Calculated properties

Bi4InSe7 [C2/m] / r2SCAN+rVV10 / net magnetization 0.00 μB per atom
Hf4ZnGa11 [P4mm] / r2SCAN / net magnetization 0.00 μB per atom
BaPd3Cu2 [P6/mmm] / PBEsol / net magnetization 0.00 μB per atom
Ta3GeN [Cmcm] / r2SCAN+rVV10 / net magnetization 0.00 μB per atom